Calculated properties

SiI(a) → I(a) + Si(a) on the (110) face of molybdenum precovered with silicon at 16.9 atoms/nm² (periodic surface cell of 1.12 square nanometres) was studied in r2SCAN+rVV10//rev-vdW-DF2 (remark: the same calculation in rev-vdW-DF2 missed its lab check on clean surfaces' barriers; the barrier may be too high, as the path starts above the reactants' lowest state; the saddle has no imaginary mode on a rigid slab), where its reverse barrier height, Eb,rev, from products at infinite separation on the surface equals 0.31 eV.

Within ωB97X-D3(BJ), the gas-phase oxidative addition MoCp(CO)(NO) + CH3CH2I → Mo(C2H5)CpI(CO)(NO) is found to have a bond distance d(C–I) (reactant 2, reacting bond) of 2.13 Å, a Mayer bond order in reactant 2 of the C–I bond involved in the reaction of 1.03 and a Hirshfeld charge of the reacting C atom in the second reactant of -0.08 e.

Within scalar-relativistic PBE0, an isolated pair of neutral Na and Ar atoms (lowest electronic state found, relative to the separate atoms) (remark: not checked against measurements) is found to have an energy relative to the separated atoms at R = 1.5 Å of 10.29 eV, an energy relative to the separated atoms at R = 1.6 Å of 7.046 eV, an energy relative to the separated atoms at R = 1.8 Å of 3.299 eV, an energy relative to the separated atoms at R = 2 Å of 1.576 eV, an energy relative to the separated atoms at R = 2.2 Å of 0.790 eV and an energy relative to the separated atoms at R = 2.4 Å of 0.425 eV.

the gas-phase dissociation GeH2(OMe)2⁻ → GeH(OMe)2⁻ + H was studied in ωB97M-V//ωB97X-D3(BJ) (remark: not checked against measurements; the ion is at best metastable), where its dissociation energy (T = 0 K) equals 0.92 eV.

Within r²SCAN, an O atom (bonded to 1 In and 2 Ga at 1.88 to 2.08 Å) in amorphous In-Ga-Zn oxide (In:Ga:Zn = 2:2:1) (defect-free, quenched sample 7) (remark: such values missed their lab check; a learned potential made the glass) is found to have a NQCC C_Q for ¹⁷O of 3.34 MHz and an EFG tensor asymmetry of 0.16.

The reaction O-Hf(NEtMe)3* + HCOOH → O-Hf(NEtMe)2(O2CH)* + HNEtMe (co-reactant's ligand exchange; following O-H* + Hf(NEtMe)4 → O-Hf(NEtMe)3* + HNEtMe; the grafted Hf is bonded to one O and one OH of the surface) on SiO2(101) surface (α-cristobalite) bearing 4.9 OH/nm² as single silanols (1.63 nm² simulation cell) was studied in ωB97M-V//r2SCAN+rVV10 (remark: not checked against measurements), where its adsorption energy before reaction, E(adsorbed) − E(separated) equals -0.74 eV and its best-site reaction energy including product desorption, from separated reactants to separated products (best of the sites found) equals -1.11 eV.

a slab model of the orthorhombic Pca21 Hf0.5Zr0.5O2 (010) surface (free-standing, 8 cation layers) ([001] polar axis, Hf and Zr on alternating atomic planes, pristine surfaces) was studied in r2SCAN+rVV10 (remark: this method missed its lab check), where its Δd_1,2/d_bulk (cation layers counted from the surface, average of both surfaces) equals -3.4 %, its Δd_2,3/d_bulk (cation layers counted from the surface, average of both surfaces) equals 0.2 %, its Δd_3,4/d_bulk (cation layers counted from the surface, average of both surfaces) equals -0.5 % and its Δd_4,5/d_bulk (cation layers counted from the surface, average of both surfaces) equals 0.1 %.

Within ωB97X-D3(BJ), gaseous PH2(NMe2)⁺ (doublet, cation of: (dimethylamino)phosphine) is found to have a Hirshfeld charge of the phosphorus atom of 0.40 e, a Hirshfeld charge per terminal H on the central P atom of 0.07 e, a q_Hirshfeld(NMe2) of 0.46 e, a Hirshfeld spin population ρ_spin(P) of 0.35, a Hirshfeld spin population per terminal H on the central P of 0.04 and a Hirshfeld spin pop. on NMe2 of 0.56.

Within r2SCAN with semicore states, a Ga atom (bonded to 4 O at 1.83 to 1.90 Å) (the lower in coupling of 2 such) in amorphous indium gallium oxide with an atomic In:Ga ratio of 1:1 (quenched sample no. 3, free of defects) (remark: such values missed their lab check; a learned potential made the glass; the sign means little, as η is near 1) is found to have a quadrupole interaction constant C_Q of the ⁷¹Ga nucleus of -16.1 MHz.

Within r2SCAN+rVV10, a 3-layer stack of GaSe in AbbA BaaB AbbA stacking (sites lettered from the bottom, anions in capitals) (remark: not checked against measurements) is found to have a projected weight of the lowest-energy conduction band state on layer 2 from the bottom of 41 % and a projected weight of the lowest-energy conduction band state on layer 3 from the bottom of 30 %.

Within scalar-relativistic CCSD(T), an isolated system of one neutral palladium atom and one neutral osmium atom (lowest electronic state found, head-on collision, vs. center-of-mass energy) (remark: not checked against measurements; lacks spin-orbit coupling, which matters here) is found to have a r_min(E = 30 eV) of 1.434 Å and a r_min(E = 100 eV) of 1.186 Å.

Within HSE, interstitial Cu in ferroelectric LiNbO3 [R3c] (remark: a lower state may be missing; the guest may have taken a host atom's site; this method missed its lab check on levels) is found to have a zero-phonon transition energy for hole capture by the q = +1 defect of 3.13 eV, a Franck-Condon shift dFC for capture of a hole by a center of charge +1 of 1.29 eV, an average phonon energy ⟨ħω⟩ for hole trapping at a defect of charge +1 of 55 meV, a classical hole capture barrier (q = +1) of 0.65 eV, a peak emission energy Eem for hole capture at charge +1 (if radiative) of 1.84 eV and a free-to-bound emission linewidth at 300 K (hole capture in charge state +1) of 0.71 eV.